Computed values

| crystal | theory | remark | n-type SBH [eV] | p-type SBH [eV] |
|---|---|---|---|---|
| SrAgP(10-10) (P63/mmc) with a BaNb7O9(001) (P4/mmm) overlayer | r²SCAN+rVV10 with HSE06 band edges | this method failed a lab check: a barrier's change between two metals on one substrate | 0.159 | 0.784 |